First-principles data

Q: What does r2SCAN on HSE06 geometries give for a B atom occupying a Ga lattice site adjacent to a Ga-on-As antisite defect in zinc blende gallium(III) arsenide (space group F-43m) (charge -1, spin 1/2, about Cs symmetry, nucleus: As with 4 Ga at 2.46 Å, 8.01 Å from the atom with the most spin, mean of 2 alike) (remark: the isotropic part lacks core polarization; in a test radical the isotropic part was over 25% off the all-electron value)?
A: The ⁷⁵As isotropic hyperfine coupling constant a_iso is 18.1 MHz and the axial hyperfine interaction parameter b for ⁷⁵As (where A∥ = a + 2b) is 8.77 MHz.